First-principles data

Ta on Hf's site near the interface of monoclinic HfO2(001) on amorphous SiO2 (m-HfO$_{2}$, 1.0 Å from interface 2, 7×O coordination) was studied in HSE06 (remark: one site in one model; this method missed its lab check), where its +1/0 transition energy with respect to the valence-band top of monoclinic HfO$_{2}$ equals 4.86 eV, its (+1/0) trap depth below the conduction band of monoclinic HfO$_{2}$ (E$_{C}$ − E$_{T}$) equals 0.82 eV, its thermodynamic charge-state transition energy (+1/0) measured from the valence band top of amorphous SiO$_{2}$ equals 5.47 eV, its thermodynamic transition level (+1/0), energy below the conduction band minimum of amorphous SiO$_{2}$ equals 2.00 eV, its 0/-1 transition energy with respect to the valence-band top of monoclinic HfO$_{2}$ equals 5.68 eV and its (0/-1) trap depth below the conduction band of monoclinic HfO$_{2}$ (E$_{C}$ − E$_{T}$) equals 0.00 eV.